formula & system & functional & remark & result \\
\hline
an O vacancy with added 2 H near the interface of amorphous HfO2 on amorphous InGaZn4O7 & 1.8 Å into the amorphous InGaZn4O7 from interface 1 & DFT-HSE06 & one site in one model; the passivant doesn't stay bonded at the defect & net spin moment (charge state +4) 0.00 μB \\
oxygen vacancy with incorporated hydrogen near the interface between amorphous Al$_{2}$O$_{3}$ and the amorphous InGaZn$_{4}$O$_{7}$ beneath it & 1.0 Å into the amorphous InGaZn4O7 from interface 1 & DFT-HSE06 & one site in one model; the passivant doesn't stay bonded at the defect; its depth differs with its charge & net spin moment (charge state +3) 0.00 μB; length of the H atom's shortest bond, to O (charge state +3) 1.021 Å; intrinsic atomic orbital (IAO) charge of the H atom (charge state +3) 0.36 e \\
Al adatom on a freestanding 1T-phase ZrS$_{2}$ monolayer & - & DFT-HSE06 & a carrier spreads over the cell; such sites, shapes and spins missed their lab check & net spin moment (charge 0) 1 μB; distance from the Al atom to its nearest neighbour, S (charge 0) 2.60 Å; height of the Al atom above the sheet's outer atomic plane (charge 0) 1.62 Å; Bader charge of the Al atom (charge 0) 1.03 e \\
vanadium on W's site in free-standing monolayer WSSe (Janus 2H) & - & DFT-HSE06 & such sites, shapes and spins missed their lab check & net spin moment (charge +1) 2 μB; distance from the V atom to its nearest neighbour, S (charge +1) 2.36 Å; Bader charge of the V atom (charge +1) 1.38 e; net spin moment (charge 0) 1 μB; distance from the V atom to its nearest neighbour, S (charge 0) 2.34 Å; Bader charge of the V atom (charge 0) 1.38 e \\
Si vacancy with added 2 H near the interface of SiO2 on the polar faces of 4H-SiC & 3.2 Å into the 4H-SiC from interface 1, the Si face, (0001), of 4H-SiC against SiO2 & DFT-HSE06 & one site in one model; a broken-symmetry spin state & net spin moment (charge state 0) 0.00 μB; largest Hirshfeld spin of one atom, on C (charge state 0) -0.56 μB \\
interstitial H near the interface of Si3N4 on Si(001) & 1.6 Å into the Si from interface 2, bonded to 2 Si at charge +1, bonded to 1 Si at charge -1 & DFT-HSE06 & one site in one model & net spin moment (charge state +1) 0.00 μB; length of the H atom's shortest bond, to Si (charge state +1) 1.562 Å; intrinsic atomic orbital (IAO) charge of the H atom (charge state +1) -0.12 e \\
Sn_Ga with added H near the a-HfO$_{2}$/a-InGa$_{3}$Zn$_{2}$O$_{8}$ interface & 2.6 Å into the amorphous InGa3Zn2O8 from interface 1 & DFT-HSE06 & one site in one model & net spin moment (charge state +2) 0.00 μB \\
a Si dangling bond (backed by three O) near the interface of nitrided SiO2 on Si0.75Ge0.25(110) strained to Si & 6.1 Å into the amorphous SiO2 from interface 1 & DFT-HSE06 & one site in one model & net spin moment (charge state +1) 0.00 μB; length of the Si atom's shortest bond, to O (charge state +1) 1.542 Å; intrinsic atomic orbital (IAO) charge of the Si atom (charge state +1) 1.92 e \\
regular Si-Si bond with added H and OH near the interface of SiO2 on Si(001) (model 2) & 1.9 Å into the Si from interface 1 & DFT-HSE06 & one site in one model & net spin moment (charge state 0) 0.00 μB \\
H_i point defect near the interface of a-SiO$_{2}$ on a-InGaZnO$_{4}$ & 6.0 Å into the amorphous SiO2 from interface 2, bonded to 1 O at charge +1, bonded to 1 Si at charge -1 & DFT-HSE06 & one site in one model; its depth differs with its charge & net spin moment (charge state +1) 0.00 μB; length of the H atom's shortest bond, to O (charge state +1) 0.973 Å; intrinsic atomic orbital (IAO) charge of the H atom (charge state +1) 0.40 e \\
O vacancy in the vicinity of the a-InGaZnO$_{4}$/a-Al$_{2}$O$_{3}$ interface & 3.1 Å into the amorphous Al2O3 from interface 2, at a site bonded to 3 Al & DFT-HSE06 & one site in one model & net spin moment (charge state 0) 0.00 μB; shortest distance across the vacancy, Al-Al (charge state 0) 2.63 Å \\
O vacancy in the vicinity of the a-InGa$_{3}$Zn$_{2}$O$_{8}$/a-Al$_{2}$O$_{3}$ interface & 5.0 Å into the amorphous InGa3Zn2O8 from interface 1, at a site bonded to 2 Ga + 2 Zn & DFT-HSE06 & one site in one model & net spin moment (charge state +1) 1 μB; shortest distance across the vacancy, Zn-Ga (charge state +1) 2.95 Å; largest Hirshfeld spin of one atom, on Ga (charge state +1) 0.43 μB \\